DFT results

BrCl5Cs2Ge (space group I4mm) / r2SCAN+D3(BJ) (remark: doubtful) / hole effective mass (harmonic mean over directions): 1.799 mₑ
CaLa2O6Si (space group R-3) / DFT (r2SCAN) / calculated minimum direct band gap: 4.832 eV